DFT results

crystal  system  method  remark  harmonic wavenumber [cm-1]
α-cristobalite SiO$_{2}$(101) surface with 4.9 single silanol groups per nm²  band of the bend of OH bonded to Al (mixed with the motion of the slab's own bonds; the lower in wavenumber of 2 such; one mode per cell) at the reacting site before the step Al-O-H* + Hf(NMe2)4 → Al-O-Hf(NMe2)3* + HNMe2 (earlier: AlMe3 monomer binds at O-H and loses Me as CH4, then H2O replaces the grafted group's Me with OH, releasing CH4 (twice)), simulation cell of 1.6 nm²  DFT-PBEsol  such values missed their lab check in r2SCAN+rVV10; less sure, as it couples to atoms that were held  661